{"formula": "ordered Hf0.75Zr0.25", "sg": "No. 25", "xc": "DFT (LDA)", "DOS near E_F (about ±0.2 eV) [states/eV per atom]": 0.926, "mean magnitude of the group velocity on the Fermi surface [10⁵ m/s]": 3.097}
{"formula": "ScS", "sg": "No. 187", "case": "at the lattice parameters of ScSe", "xc": "SOGGA", "DOS near E_F (about ±0.2 eV) [states/eV per atom]": 1.420, "mean magnitude of the group velocity on the Fermi surface [10⁵ m/s]": 2.149}
{"formula": "GaSbSeTe2", "sg": "No. 12", "xc": "optB88-vdW", "DOS near E_F (about ±0.2 eV) [states/eV per atom]": 0.081}
{"formula": "YTiS", "sg": "P4/nmm", "xc": "DFT-HSE06", "DOS near E_F (about ±0.2 eV) [states/eV per atom]": 0.235, "spin polarization P close to the Fermi level [%]": -19.83, "VRH shear modulus G [GPa]": 61.71, "VRH-averaged elastic modulus E [GPa]": 152.0, "elastic tensor component C11 [GPa]": 164.6, "elastic tensor component C12 [GPa]": 96.83}
{"formula": "SiGe4C", "sg": "No. 156", "xc": "AM05+SOC", "DOS near E_F (about ±0.2 eV) [states/eV per atom]": 0.083}
{"formula": "NbCo3Si4", "sg": "No. 146", "xc": "DFT-r2SCAN", "DOS near E_F (about ±0.2 eV) [states/eV per atom]": 0.804}
{"formula": "ZrTaN", "sg": "No. 129", "xc": "DFT-r2SCAN", "DOS near E_F (about ±0.2 eV) [states/eV per atom]": 0.442, "isotropically averaged Drude plasma energy [eV]": 5.289, "Drude plasma frequency for light polarized in the basal plane [eV]": 5.601, "c-axis unscreened plasma energy [eV]": 4.600, "ρ_0λ averaged over transport directions [10⁻¹⁶ Ω m²]": 11.30, "basal-plane ρλ [10⁻¹⁶ Ω m²]": 10.15}
{"formula": "MgCu4Te2Se3", "sg": "No. 1", "xc": "DFT-r2SCAN", "DOS near E_F (about ±0.2 eV) [states/eV per atom]": 0.649}